DFT results

Crystal  Symmetry  System  Functional  Remark  Result
tetragonal SrTiO3  -  point defect Rh_Ti, charge 0, spin 1/2, about C1 symmetry, nucleus: Ti with 6 O at 1.87 to 2.04 Å, 3.95 Å from the atom with the most spin  HSE06  hardly checked against measurements for such a metal; some of the distortion may be the host's own  isotropic part of the ⁴⁷Ti hyperfine tensor 0.76 MHz; A_dip(⁴⁷Ti) (A∥ = A_iso + 2A_dip) 0.02 MHz
molybdenum diffusion in the Cu lattice  -  -  PBEsol  the same calculation in r2SCAN missed its lab check  overall diffusion activation energy (migration plus any defect formation) 2.17 eV
zinc-blende GaAs  F-43m  Ag on Ga's site, charge -1, spin 1/2, about C1 symmetry, nucleus: As with 4 Ga at 2.46 to 2.47 Å, 3.96 Å from the atom with the most spin  PBEsol on HSE06 geometries  sensitive to the k-mesh; rough, as it's sensitive to the k-mesh  quadrupole coupling constant e²qQ/h of ⁷⁵As -7.47 MHz
α-cristobalite SiO2(101) with 4.9 single silanols per nm²  -  gain peak (mostly the O-H stretch of weakly hydrogen-bonded OH bonded to Si and Y) in the infrared difference spectrum (after less before, reacting groups only, field normal to the surface, 20 cm-1 line width) of the step Y-O-H* + HfCl4 → Y-O-HfCl3* + HCl (earlier: YCp3 binds at O-H and loses Cp as CpH, then H2O replaces the grafted group's Cp with OH, releasing CpH (twice)), 1.6 nm² cell  r2SCAN+rVV10  not checked against measurements; one OH had gained or lost an atom beforehand, which the equation doesn't show; noisy force constants; the product may have lower forms  IR band strength gained per cell, quoted for a single line with the same peak height 210 km/mol
BN  F-43m  C on B's site next to a vacancy of N, charge +1, spin 1/2, about C3v symmetry, nucleus: B with 3 N at 1.52 to 1.54 Å, 2.75 Å from the atom with the most spin, mean of 3 alike  HSE06  in a test radical the isotropic part was over 25% off the all-electron value  ¹¹B isotropic HFCC 31.6 MHz; axial part b of the boron-11 hyperfine tensor (where A∥ = a + 2b) 5.01 MHz
orthorhombic antipolar ZrO2 (space group No. 61, Pbca) containing gallium on 6.25% of its cation sites and charge-balancing oxygen vacancies on 1.56% of its O sites  -  clamped to the polar phase's (111) plane at -2% biaxial strain, in its own lowest orientation, one quasi-random Zr30Ga2O63 cell  HSE06 on r2SCAN+rVV10 geometries  not checked against measurements  calculated bandgap energy (counting any defect levels) 5.0 eV
interstitial Mo in amorphous TeO2  -  charge +6, Fermi level at mid-gap, mean over cells' lowest sites  DD-PBE0 on r2SCAN geometries  not checked against measurements; a learned potential made the glass  solution energy relative to a free Mo atom -5.94 eV
amorphous InGaZnO4 with 6.9 OH per nm²  -  band of the Mo-O stretch of O bonded to Mo (one mode per cell) at the reacting site after the step O-MoO2Cl* + H2O → O-MoO2(OH)* + HCl (earlier: MoO2Cl2 binds at O-H and loses Cl as HCl), 1.2 nm² cell  rev-vdW-DF2  not checked against measurements; one small patch, and a learned potential made the glass; the product may have lower forms  IR intensity per cell from the dynamic dipole normal to the surface 9.7 km/mol